Calculated properties

Task: estimate the r²SCAN with HSE06 band edges result for antisite Mg on the Cu sublattice in AlMg2CuSe4 (I-42m, No. 121).
Answer: transition level ε(+/0) measured from the VBM 2.67 eV and transition level ε(+/0) measured down from the CBM 0.05 eV

Task: estimate the r2SCAN result for Ga substituting for Si neighboring C substituting for O in α-quartz SiO2 (remark: C_O–Ga_Si can rearrange into a lower defect).
Answer: transition level ε(0/−) measured from the VBM 3.16 eV and transition level ε(−/2−) measured from the VBM 5.08 eV